Simulation summary

LiMg2Ga (Fm-3m), isolated Cu solute atom / DFT (r2SCAN) (remark: it replaces Ga; with a chemical potential of -0.6 eV for the replaced atom) / heat of solution from its element -0.39 eV
Bi8Se9 (R-3m), dilute Zn solute / r²SCAN+rVV10 (remark: it replaces Bi; with a chemical potential of 0.0 eV for the replaced atom) / heat of solution from its element -0.42 eV
Mn2CoAl (F-43m), isolated Se solute atom / DFT (r2SCAN) (remark: it replaces Al; with a chemical potential of -0.56 eV for the replaced atom) / heat of solution from its element 1.30 eV
IrPdB (Fdd2), isolated Y solute atom / DFT (r2SCAN) (remark: it replaces Pd; with a chemical potential of -0.4 eV for the replaced atom) / heat of solution from its element -2.76 eV
Sr2CuMnO3S (P4/nmm), isolated Si solute atom / DFT (r2SCAN) (remark: it replaces Mn; with a chemical potential of -2.03 eV for the replaced atom) / heat of solution from its element -4.25 eV
rock-salt YAs, isolated Pd solute atom / DFT (r2SCAN) (remark: it replaces As; with a chemical potential of -3.63 eV for the replaced atom) / heat of solution from its element -1.17 eV
coloradoite (HgTe), isolated Zn solute atom / r²SCAN+rVV10 (remark: it replaces Hg; with a chemical potential of -0.32 eV for the replaced atom) / heat of solution from its element -0.97 eV
Mn (P4132), dilute Sr solute / DFT (r2SCAN) (remark: it replaces Mn) / heat of solution from its element 2.93 eV / change of volume 25.2 Å³ per solute atom
gray antimony (Sb), isolated Mo solute atom / r²SCAN+rVV10 (remark: it replaces Sb) / heat of solution from its element 2.10 eV / heat of solution at saturation 2.18 eV / change of volume -18.1 Å³ per solute atom / solute moment 2.3 μB
α-Ta3Ge, dilute B_Ge / DFT (r2SCAN) (remark: with a chemical potential of -1.24 eV for the replaced atom) / heat of solution from its element -1.18 eV
ordered TiGe0.25Si1.75 (P-1), isolated Ta solute atom / DFT (r2SCAN) (remark: it replaces Ti; with a chemical potential of -1.54 eV for the replaced atom) / heat of solution from its element -0.80 eV
CoRu7 (P-6m2), isolated Se solute atom / DFT (r2SCAN) (remark: it replaces Ru; with a chemical potential of 0.0 eV for the replaced atom) / heat of solution from its element 1.46 eV